[LDA] InGaS2Te (No. 9) (remark: doubtful: it includes the strain energy of another functional's geometry): energy of mixing from Ga2S2Te and In2S2Te in the I41md structure = -0.338 meV/atom